Computed values

crystal, space group, case, functional, remark, result
Ru, P63/mmc, Be substituting for Ru at the I1 intrinsic stacking fault on (0001), r2SCAN, this method missed its lab check; the reference site may not be converged, "change in fault energy per 1% of sites, estimated for a dilute random solid solution -9.6 mJ/m²"
Co(acac)3 on a hydroxylated α-Al2O3(0001) slab with 15.3 nm⁻² bridging OH, -, "intact molecule, surface coverage 0.73 nm^-2", r²SCAN+rVV10, -, "q_ads (Bader, net) -0.02 e; VL shift upon adsorption 0.24 eV"
H2(a) → 2 H(a) over W(110), -, -, rev-vdW-DF2, this method missed its lab check, activation energy from the adsorbed reactant 0.04 eV; ETS relative to the gas-phase reactant -0.39 eV
a-SiO2 (4.1 OH/nm²), -, "reaction [CH3O3S]* + Hf(NMe2)4 → NMe2* + [CH3O3S]Hf(NMe2)3 (Hf(NMe2)4 = tetrakis(dimethylamido)hafnium) at a full inhibitor layer of methanesulfonic acid (bound by MeSO3H + OH* → CH3SO3* + H2O; 3.4 per nm²), lateral cell area 1.45 nm², under 10 Pa of gas", transition-state theory on HSE06-D3(BJ)//r²SCAN+rVV10, not checked against measurements; an unconfirmed saddle; one patch of a glass that a learned potential made; the separated products may be too high; the slab has a lower form; with estimated vibrations, "log10 of the net rate per site in s⁻¹ at 150 °C, for this reaction in the absence of competing ones -5.9; log10 of the net rate per site in s⁻¹ at 250 °C, for this reaction in the absence of competing ones -5.8; log10 of the net rate per site in s⁻¹ at 350 °C, for this reaction in the absence of competing ones -5.7"
reaction Ta(CH3NCH2)* → Ta* + CH3NCH2* on N-terminated ε-TaN(10-11), -, -, r²SCAN+rVV10//rev-vdW-DF2, the same calculation in rev-vdW-DF2 missed its lab check, activation energy from the adsorbed reactant 1.54 eV
gas-phase dissociation ZnEt(nPr)⁺ → ZnEt + nPr⁺ (rearranged), -, -, ωB97M-V//ωB97X-D3(BJ), not checked against measurements, dissociation energy at 0 K 1.82 eV
free-standing (100) slab of monoclinic (P21/c) HfO2 with 6 cation layers, -, clean film held at +3% biaxial lattice strain, HSE06 on r²SCAN+rVV10 geometries, not checked against measurements; the k-mesh can miss a band edge, two-surface average ionization energy (IE) 8.30 eV; electron affinity referenced to the mean vacuum level of the two surfaces 3.15 eV; calculated VBM–CBM gap (counting any surface states) 5.15 eV
dissociation of adsorbed Mo(CH3NCH2) into adsorbed Mo and adsorbed CH3NCH2 on the Si-terminated (112) surface of tetragonal MoSi2, -, -, harmonic transition-state theory on rev-vdW-DF2, this method missed its lab check on barriers; no saddle was found on the path, "log10 of the forward rate coefficient in s⁻¹ at 200 °C -1.1; log10 of the forward rate coefficient in s⁻¹ at 300 °C 1.7; log10 of the forward rate coefficient in s⁻¹ at 400 °C 3.7; 300 °C reverse rate constant per site at unit coverages, log10(k/s⁻¹) 9.0"
reaction Rh(acac)(CO)2* → Rh(acac)(CO)* + CO* on Rh(111) precovered with 3.8 NH per nm², -, "1.57 nm² cell, acac: acetylacetonate", harmonic transition-state theory on r²SCAN+rVV10//rev-vdW-DF2, "the same calculation in rev-vdW-DF2 missed its lab check on clean surfaces' barriers; the slab's lower magnetic state isn't used; may be too fast, as any rise to the separated fragments isn't counted", "log10 of the forward rate coefficient in s⁻¹ at 200 °C 8.8; log10 of the forward rate coefficient in s⁻¹ at 300 °C 9.5; log10 of the forward rate coefficient in s⁻¹ at 400 °C 10.1; log10(reaction probability per collision from the gas) at 300 °C, site blocking by the layer ignored 0.0"
"lanthanum–aluminum co-doped tetragonal ZrO2 (P42/nmc), on 3.12% and 3.12% of cation sites respectively, with 1.56% of O sites vacant as compensation", -, "fully relaxed, single Zr30LaAlO63 SQS", r²SCAN+rVV10, this method missed its lab check, energy relative to the polar o-phase (Pca2_1) -12.4 meV per formula unit
anatase TiO2, -, "Al incorporated on the Ti sublattice (Al_Ti), energetically preferred configuration in each charge state", HSE06, not checked against measurements, "lowest eigenvalue of the elastic dipole tensor in charge state -1, with the Fermi level at the VBM (positive for lattice expansion) -5.3 eV; middle eigenvalue of the elastic dipole tensor, charge state -1, EF at the valence band maximum (positive for lattice expansion) -3.0 eV; highest elastic dipole principal value for the defect with charge -1, Fermi level at the top of the valence band (expansion positive) -3.0 eV"
3C-SiC, F-43m, "Zr incorporated on the Si sublattice (Zr_Si), 1e20 neutral defects per cm³ at 300 K, in the relaxation time approximation", HSE06 (partly with r²SCAN force constants) + T-matrix and Boltzmann transport, "the same calculation in r2SCAN missed its lab check; may not be converged in the phonon mesh; from a small supercell, whose images affect the defect strongly", phonon frequency at 50% cumulative lattice thermal conductivity 2.3 THz; phonon MFP Λ at κ_cum/κL = 50% 1300 nm
zero-bias (short-circuit) wurtzite AlN(0001) capacitor with two MoO2-terminated SrMoO3(001) contacts, -, "8 cation planes thick, cubic perovskite SrMoO3 strained to fit the film, single domain", PBEsol on r²SCAN+rVV10 geometries, the same calculation in HSE06 missed its lab check; an electrode reconstructed; an interface reacted; sensitive to spin, electron barrier Φe at the interface with negative bound polarization charge 3.05 eV; Φn (P pointing toward the interface) 1.86 eV; EF − EV at the interface that the polarisation points away from 1.13 eV; hole barrier Φh at the interface with positive bound polarization charge 2.33 eV
amorphous In-Ga-Zn oxide (In:Ga:Zn = 10:1:1), -, "In atom (bonded to 6 O; 2.50 Å from the defect) at an O vacancy holding two H (charge +2; as one H on metal and a hydroxyl; the missing O was bonded to 4 In; nearest metals In at 2.1 Å, In at 2.2 Å, In at 2.3 Å, In at 2.3 Å and In at 3.4 Å)", LAK on r²SCAN geometries, "such values missed their lab check, which had only other elements; a learned potential made the glass", ¹¹⁵In nuclear quadrupole coupling constant (C_Q) -216 MHz
"NH/C54-TiSi2(001), clean surface", -, "intact molecule, surface coverage 0.64 nm^-2", r²SCAN+rVV10, "the thin slab distorts; the surface is metastable, as it has a lower form", "q_ads (Bader, net) -1.58 e; change in surface work function due to the adsorbate -0.17 eV; unsigned net spin moment of the adsorbate by Hirshfeld population analysis 0.00 μB"
(001) SnF4 surface, -, "reaction Sn(SCH3)3* + F* → Sn vacancy + SnF(SCH3)3(g) at a top Sn atom (originally bonded to 6 F), A = 1.65 nm² per surface cell", RPBE//r²SCAN+rVV10, not checked against measurements; a state may be metastable, etch product desorption energy 0.45 eV